First-principles data

When monoclinic Al$_{2}$YSc$_{3}$N$_{6}$ (Cm, no. 8) is calculated with PET-OMAD-S (machine-learned potential), the Voigt–Reuss–Hill shear modulus is 59.05 GPa, the aggregate Young's modulus Y (VRH) is 155.9 GPa, the Hill-averaged Poisson ratio is 0.320, the polycrystalline P-wave velocity is 7.529 km/s, the transverse acoustic velocity v$_{T}$ in polycrystalline form is 3.875 km/s and the θ$_{D}$ from the mean sound velocity is 553.3 K.
We ran DFT-PBEsol on monoclinic InPOF$_{5}$ (C2/m, no. 12) and found that its mean distance d$_{avg}$ of the 6 nearest atoms from the P site is 1.661 angstrom.